Simulation summary

Task: estimate the PBE+U result for Rb2Fe2Nb4O13 in C2/m.
Answer: largest spin moment on one atom 3.740 μB

Q: What does PBE+D3 give for InGa3Sb4 in Pmm2 (+5.4% shear deformation between [001] and [100])?
A: The energy relative to the unstrained cell is 9.454 meV/atom and the shear stress is 1.837 GPa.

Task: estimate the HSE06 result for a 2D slab of Sc2Te3 (scandium sesquitelluride).
Answer: calculated band gap 1.14 eV

Task: estimate the LAK result for anti-CdI2-type Ti2O in P-3m1 (at 4 GPa).
Answer: density of states within about 0.2 eV of the Fermi level 0.309 states/eV per atom and mean Fermi velocity 4.226 10⁵ m/s

Q: What does r²SCAN+SOC give for Ba2HfPbO6 in P4/mmm (-1.2% uniaxial strain along [001])?
A: The mean electron effective mass is 0.23 electron masses.

Task: estimate the PET-OMAD-S (machine-learned potential) result for TaNbVN3 in P3m1 ([1-100] axis strained uniaxially by +1%).
Answer: energy relative to the unstrained cell 1.555 meV/atom and uniaxial stress, positive in tension 4.900 GPa

Task: estimate the SevenNet-l3i5 (machine-learned potential) result for MgZnTe2 in R3m (remark: without LO-TO splitting).
Answer: highest zone-center phonon frequency 242 cm⁻¹

Q: What does PET-OMAD-S (machine-learned potential) give for Ga2Al2NP3 in Pm (+3% shear deformation between [010] and [001])?
A: The energy relative to the unstrained cell is 2.560 meV/atom and the shear stress is 1.512 GPa.

Task: estimate the PBEsol result for GaAl2BAs4 in Cm.
Answer: calculated band gap 0.22 eV

Task: estimate the LDA+U result for Hf3VS8 in P-3m1 ((0001) biaxial strain, ε = +2%).
Answer: largest spin moment on one atom 1.815 μB

Q: What does GW (G0W0 from PBE) give for cubic lanthanum aluminum oxide?
A: The calculated band gap is 4.77 eV.
Measurements on LaAlO3 (perovskite, R-3c) find a band gap of 5.6 eV.

Q: What does PBE+D3(BJ) give for InGaS2 in P-6m2 ((0001) biaxial strain, ε = +2.25%)?
A: The lattice constant a is 3.817 Å, the lattice constant c is 15.60 Å, the density is 4.195 g/cm³, the mean distance to the nearest neighbour is 2.466 Å, the shortest distance from Ga to its first shell of neighbours is 2.416 Å and the longest distance from Ga to its first shell of neighbours is 2.462 Å.

Task: estimate the HSE06@PBE result for CsRbZrCl6 in F-43m ([110] axis strained uniaxially by -0.8%).
Answer: calculated smallest direct gap 5.358 eV

Task: estimate the LDA result for Sr2YInSe5 in Cmc21.
Answer: hole mass (harmonic mean over directions) 0.507 m_e

Q: What does PET-OMAD-S (machine-learned potential) give for AlB2P3 in P3m1 ([0001] axis strained uniaxially by -1%)?
A: The volume is 14.1 Å³ per atom.

Task: estimate the PBE result for Mg2Zn4S5Se in P3m1.
Answer: volume 21.7 Å³ per atom

Task: estimate the SCAN result for In3AlGa2P6 in P31m.
Answer: formation energy -0.40 eV per atom

Q: What does optB88-vdW give for Sn2Si3C4Ge in R3m (at 3 gigapascals)?
A: The density of states within about 0.2 eV of the Fermi level is 0.183 states/eV per atom.

Task: estimate the r²SCAN result for tetragonal PbTiO3 in P4mm (remark: doubtful).
Answer: mean electron effective mass 0.86 electron masses

Q: What does r²SCAN give for TaNbAs2 in Imm2 ((001) biaxial strain, ε = -1%)?
A: The longest distance from Nb to its first shell of neighbours is 2.615 Å and the strain normal to the (001) plane is 1.050 %.

Q: What does PET-OMat-S (machine-learned potential) give for Na6CTe in P-6m2 (remark: without LO-TO splitting)?
A: The highest zone-center phonon frequency is 330 cm⁻¹.

Task: estimate the PET-MAD-S 1.6 (machine-learned potential) result for In3Ga2AlN6 in P3m1.
Answer: formation energy -0.47 eV per atom

Q: What does MACE-MPA-0 (machine-learned potential) give for TaWC2 in R-3m ([1-100] axis strained uniaxially by -1.2%)?
A: The energy relative to the unstrained cell is 1.611 meV/atom and the uniaxial stress, positive in tension is -3.978 GPa.

Task: estimate the B3LYP result for Ge2N2O in Cmc21.
Answer: calculated smallest direct gap 4.547 eV

Q: What does SevenNet-0 (machine-learned potential) give for chalcopyrite CGSe in I-42d (at 4 gigapascals)?
A: The lowest optical phonon at the zone centre (negative if imaginary) is 39.85 cm⁻¹.

Task: estimate the PBE result for L10 MnNi (remark: doubtful: the run may have ended in a false, metastable or unconverged electronic or spin state).
Answer: density of states within about 0.4 eV of the Fermi level 0.899 states/eV per atom and largest spin moment on one atom 3.034 μB

Task: estimate the PBEsol result for Ba2ZrTiO6 in Fm-3m ((001) biaxial strain, ε = +1%) (remark: without LO-TO splitting).
Answer: highest zone-center phonon frequency 764 cm⁻¹

Q: What does PBE+D3(BJ) give for BiSb3Se2Te4 in R3m?
A: The lattice constant a is 4.218 Å, the lattice constant c is 58.66 Å, the density is 6.850 g/cm³, the mean distance to the nearest neighbour is 2.985 Å, the shortest distance from Bi to its first shell of neighbours is 3.034 Å and the longest distance from Bi to its first shell of neighbours is 3.085 Å.

Q: What does B3LYP give for AgCu7O4 in P2/m?
A: The calculated band gap is 2.26 eV.

Q: What does HSE06 give for GeSc2Se2Te2 in I-4m2?
A: The calculated band gap is 0.95 eV.

Task: estimate the PET-OMAD-S (machine-learned potential) result for Cd2HgS2Se in P3m1.
Answer: shear modulus (Hill average) 14.21 GPa, Young's modulus (Hill average) 39.30 GPa, elastic constant C11 80.58 GPa, elastic constant C12 46.35 GPa, elastic constant C13 40.47 GPa and elastic constant C33 87.71 GPa

Q: What does PBE+D3(BJ) give for W2Re2S7Se in P3m1?
A: The density of states within about 0.4 eV of the Fermi level is 0.389 states/eV per atom.